Computed values

[DFT (PBEsol)] monoclinic (P21/c) HfO2 with N on 3.12% of the anion sites and compensating vacancies on 1.56% of the O sites, clamped to the polar phase's (111) plane at 0% biaxial strain, in its own lowest orientation, Hf32O61N2 cell (remark: not checked against measurements; the monoclinic phase is strongly distorted): average low-frequency dielectric constant at constant strain = 24.5, static out-of-plane κ at fixed strain, long axis ≈55° and twofold axis ≈55° from the film normal, normal within its acute angle = 22.3, average high-frequency dielectric constant ε_∞ = 5.03, minimum principal value of the static relative permittivity tensor at fixed strain = 16.4, intermediate principal static dielectric constant at constant strain = 23.8, highest principal static relative permittivity at constant strain = 33.2
[r2SCAN-D4//ωB97X-D3(BJ)] the gas-phase dissociation NiCl2(SMe2) → NiCl2 + Me2S (remark: not checked against measurements): bond dissociation energy D_0 = 1.18 eV
[scalar-relativistic CCSD(T)] an isolated pair of neutral O and Hg atoms, lowest electronic state found, classical scattering by the repulsive part of the potential, by centre-of-mass energy (remark: not checked against measurements): σ_MT(E = 100 eV) = 3.13 Å², σ_MT(E = 300 eV) = 1.91 Å², σ_MT(E = 1000 eV) = 0.992 Å², σ_MT(E = 3000 eV) = 0.480 Å²
[PBEsol on r2SCAN geometries] zirconium nitride (Fm3̄m), Mn-on-N substitution (remark: not checked against measurements): dissolution energy of Mn with bulk Mn and N₂ as reference states = 7.43 eV
[PBE0-D3(BJ)/SMD//B3LYP-D4 with 12 explicit outer waters] aqueous half-reaction [Ru(CH3N5)(OH)(H2O)4]²⁺ + e⁻ ⇌ [Ru(CH2N5)(H2O)5]⁺, ligand, in any protonation state: 5-aminotetrazolate (remark: the method's mean absolute error on like measurements is 0.19 V): E°_red (vs. SHE) = 0.13 V
[LAK on r2SCAN geometries] InGaZnO₄ (amorphous), O vacancy holding two H (charge +1; as one H on metal and a hydroxyl; the missing O was bonded to 1 In and 2 Ga; nearest metals Ga at 2.0 Å, Ga at 2.2 Å, In at 2.3 Å, Zn at 2.9 Å and Zn at 3.0 Å) (remark: not checked against measurements; a learned potential made the glass; it may ionize in a larger cell; this form is never the stable one in HSE06): overall ESR hyperfine broadening from In, Ga and H nuclei (standard deviation σ) = 647.4 mT, residual In, Ga and H hyperfine-induced ESR width without the dominant nucleus (SD of the full spectrum about its centre) = 38.1 mT, participation ratio P of the spin distribution (~170-atom cell, whole cell = 1) = 0.037
[transition-state theory with Eckart tunneling on r2SCAN-D4//ωB97X-D3(BJ)] gas-phase oxidative addition Rh(C2H4)2(acac) + NH3 → RhH(C2H4)2(acac)(NH2), acac: acetylacetonate (remark: the same calculation in ωB97M-V missed its lab check on rates; may be far slower at low pressure): log10 of the high-pressure-limit rate constant (cm³ molecule⁻¹ s⁻¹) at 100 °C = -32.7, log10 of the high-pressure-limit rate constant (cm³ molecule⁻¹ s⁻¹) at 200 °C = -28.6, log10 of the high-pressure-limit rate constant (cm³ molecule⁻¹ s⁻¹) at 300 °C = -25.8, log10 of the high-pressure-limit rate constant (cm³ molecule⁻¹ s⁻¹) at 400 °C = -23.8
[rev-vdW-DF2] Cl in place of one Al atom 5.3 Å below the Al-terminated Al3Ta(110) surface (remark: this method missed its lab check on pure metals): reaction energy for substituting Cl for Al, consuming HCl(g) and yielding ½ H₂(g) and Al(s) = 3.50 eV
[TASK on r2SCAN geometries] Ga-substituted SiGe (F-43m, 0.926% Ga occupancy on the Ge site, 2.2×10²⁰ cm⁻³), ordered alloy, periodic array of neutral dopants, at the undoped r2SCAN lattice, no spin-orbit coupling (remark: the same calculation in HSE06 missed its lab check): hole effective mass from the plasma frequency = 0.266 m_0, bare plasma frequency ω_p = 1.06 eV
[rev-vdW-DF2] P-doped Rh(110) (one substitutional P in the topmost layer): height h of P above the top atoms of the bare surface = -0.28 Å, distance of P from the ideal lattice position = 0.28 Å, nearest-neighbor P–Rh distance = 2.34 Å, q_Bader(P) = -0.02 e, maximum displacement of the host atoms = 0.04 Å
[r2SCAN+rVV10] non-crystalline HfO₂ with 6.7 surface OH groups per square nanometer, inhibitor layer of isopropanol (bound by iPrOH + OH* → C3H7O* + H2O), 1.19 nm² cell (remark: this method missed its lab check on layers' densities and losses; one patch of a glass that a learned potential made; the full layer is unfavourable at 200 °C and 100 Pa): ΔE_rxn per added molecule, 4.2 → 5 nm⁻² = 0.38 eV, ΔE_rxn per added molecule, 5 → 5.9 nm⁻² = 1.37 eV
[r2SCAN+rVV10] polar orthorhombic Hf₀.₅Zr₀.₅O₂ (space group 29) with cation-site Y at 12.5% and compensating O vacancies on 3.12% of the O sublattice, (111) film at -2% biaxial strain, one quasi-random Hf14Zr14Y4O62 cell (remark: not checked against measurements): average low-frequency dielectric constant at constant strain = 22.7, low-frequency dielectric constant along the growth direction at constant strain = 23.6, average high-frequency dielectric constant ε_∞ = 4.73, long-axis (a) static dielectric constant, strain-clamped = 19.6, ε_22(0), electronic plus ionic, at fixed strain = 23.0, static k value along the polar c axis at fixed strain = 25.6
[rev-vdW-DF2] H in place of one Si atom in the top plane of the Ni/Si-terminated NiSi(111) surface, axes b < a < c, H sits at the side of the vacancy, whose formation is included: height h of H above the top atoms of the bare surface = 0.48 Å, distance of H from the ideal lattice position = 1.93 Å, nearest-neighbor H–Ni distance = 1.60 Å, nearest-neighbor H–Si distance = 1.66 Å, q_Bader(H) = -0.48 e, maximum displacement of the host atoms = 0.42 Å
[LAK + Boltzmann transport with a constant relaxation time] Ca2Os3B5 (C2), r2SCAN structure, axes b < c < a (remark: the same calculation in r2SCAN missed its lab check on Hall coefficients for a constant mean free path; the mean Hall coefficient's sign depends on the scattering that is assumed): direction-averaged initial slope dρ_H/dB of the ordinary Hall resistivity at 295 K (negative if electron-like) = 0.296 ×10⁻¹⁰ m³/C
[HSE06 hybrid DFT] an O vacancy near the interface of amorphous Al2O3 on amorphous InGaZn4O7, 0.1 Å into the amorphous Al2O3 from interface 1, at a site bonded to 2 Al + 2 Zn (remark: one site in one model; one charge is only metastable; a nearby site is lower; a lower state of another sort isn't counted; not converged with the cell's size; a lower structure may be missing; this method missed its lab check): +2/0 trap level above the valence band edge of amorphous Al₂O₃ = 2.61 eV, conduction band minimum of amorphous Al₂O₃ minus the (+2/0) charge transition level = 2.82 eV
[DD-r2SCAN] beta-silicon nitride, Re-on-Si substitution, net spin 0 μB at charge -3 and 1 μB at charge -4 (remark: one charge is never the lowest (negative U); an unsure charge correction): mass-weighted structural difference ΔQ = (Σ m_i ΔR_i²)^½ between charge states -3 and -4 = 3.11 amu^½ Å, largest atom displacement on changing charge state, -3/-4 = 0.46 Å